Sr3W2O9 (space group R-3m) | HSE06+BSE | binding energy of the first direct exciton: 0.739 eV | lowest bright exciton energy: 3.446 eV | refractive index n at 589 nm with electron-hole interaction: 2.218
HfTaNbRu3 (space group P4mm) | DFT (PBEsol) | product of resistivity and electron mean free path in the ab plane: 10.76 10⁻¹⁶ Ω m² | ρλ product along [001]: 8.500 10⁻¹⁶ Ω m² | Poisson's ratio (Voigt–Reuss–Hill average): 0.350 | polycrystalline longitudinal sound velocity: 5.130 km s⁻¹ | shear sound speed (polycrystalline): 2.462 km s⁻¹ | elastic Debye temperature θD: 328.2 K
ordered CdSiP0.5Sb0.5As (space group C2), uniaxial [010] strain of +1% | r²SCAN0 | calculated band gap: 2.09 eV
NaBVO4 (space group I-4) | HISS | lowest ω_opt(Γ) (< 0 if imaginary): 133.7 1/cm
Mg3Hg2ZnS6 (space group P3m1) | PET-OMAD-S (machine-learned potential) | Voigt–Reuss–Hill shear modulus: 16.30 GPa | Hill-averaged Young's modulus: 44.80 GPa | elastic modulus C11: 81.40 GPa | elastic modulus C12: 50.90 GPa | elastic modulus C13: 43.99 GPa | elastic modulus C33: 92.36 GPa
PbHfO3 (lead hafnate) (space group R3c) | DFT (PBEsol) | Voigt–Reuss–Hill shear modulus: 65.36 GPa | Hill-averaged Young's modulus: 167.3 GPa | elastic modulus C11: 250.5 GPa | elastic modulus C12: 113.5 GPa | elastic modulus C13: 70.28 GPa | elastic modulus C33: 168.5 GPa
BeZnPb2As4 (space group I-4) | hybrid DFT (HSE06) | cell volume per atom: 24.9 Å³ per atom
Ta2V3Cr (space group R-3m) | AM05 | DOS near EF (about ±0.2 eV): 0.703 states/eV per atom